DFT results

Calculations on monoclinic Lu₂Cu₂O₅ (space group C2/m) with HSE06 yield a calculated band gap of 0.00 eV.